DFT results

Q: What does r²SCAN give for L10 MnPd in P4/mmm?
A: The minimum coincidence cell area A_min on Si(111) (misfit ≤ 2%) is 77 Å² and the lattice mismatch strain with Si(111) at the best simple match is 6.2 %.